When a S_B center in hafnium diboride (P-3m1) (site fraction 1/36) is calculated with GGA-PBEsol, the DOS near E_F (about ±0.4 eV) is 0.171 states/eV per atom.